DFT results

[DFT (r2SCAN)] InGaZnO4 (amorphous, low density, 5.53 g/cm³), O atom (bonded to 1 In and 3 Ga; 3.56 Å from the defect) at interstitial H (charge -1; as a hydroxyl; nearest metals Zn at 2.4 Å, In at 2.5 Å, In at 2.5 Å, In at 2.6 Å and Ga at 2.9 Å) (remark: not checked against measurements; a learned potential made the glass; it may ionize in a larger cell; metals trap two of the electrons, and in HSE06 such forms are almost never as stable as charge +1; without the cell's charged background, about 0.2 eV higher per unit of positive charge; with the core hole its sign may differ): O 1s binding energy shift in the initial-state approximation, relative to the O mean in the pristine film = 0.17 eV, O 1s BE shift (initial state only, same atom, defective minus pristine) = -0.23 eV